crystal & symmetry & theory & screening parameter μ [Å⁻¹] \\
\hline
In2Te2Se & Cc & a fit to the RPA's screening (on r2SCAN's bands) & 1.14 \\
SiSeS & P2$_1$/c, No. 14 & a fit to the RPA's screening (on r2SCAN's bands) & 1.19 \\
rubidium zinc phosphide (RbZn$_4$P$_3$) & P4/mmm, No. 123 & a fit to the RPA's screening (on r2SCAN's bands) & 1.22 \\
CdP2 & Pna21 & a fit to the RPA's screening (on r2SCAN's bands) & 1.21 \\
indium aluminum arsenide (InAl$_3$As$_4$) & P-43m, No. 215 & a fit to the RPA's screening (on r2SCAN's bands) & 1.17 \\
Ga$_2$SnGeS$_6$ & Fdd2, No. 43 & a fit to the RPA's screening (on r2SCAN's bands) & 1.22 \\
zinc indium tin phosphide (ZnIn$_2$SnP$_4$) & I-42m, No. 121 & a fit to the RPA's screening (on r2SCAN's bands) & 1.21 \\
In$_2$TeSe & P-6m2, No. 187 & a fit to the RPA's screening (on r2SCAN's bands) & 1.14 \\